At the DFT-HSE06 level, Cs<sub>2</sub>Rb<sub>2</sub>Br<sub>3</sub>I (Cmmm) (remark: doubtful: it includes the strain energy of another functional's geometry) shows an E<sub>mix</sub> (ref. Rb<sub>4</sub>Br<sub>3</sub>I and Cs<sub>4</sub>Br<sub>3</sub>I, both Cmmm) of 5.924 meV atom⁻¹.

According to DFT-PBEsol, MnSnN<sub>2</sub> (I-42d) (remark: not the ground state; doubtful: two programs disagree under PBEsol) has a formation energy of 0.13 eV per atom.

According to r2SCAN+D3(BJ)-ATM+SOC, Ba2BiSbO6 (C2/m) (+3% uniaxial strain along [100], other dimensions held) has an energy difference ΔE with respect to the unstrained lattice of 9.185 meV atom⁻¹ and a uniaxial stress (+ tensile, − compressive) of 6.040 GPa.

According to DFT-r2SCAN, Fr<sub>2</sub>AsCl<sub>5</sub> (I4mm) (+1.5% isotropic strain within the (001) plane) has a (001) out-of-plane strain of -1.466 %.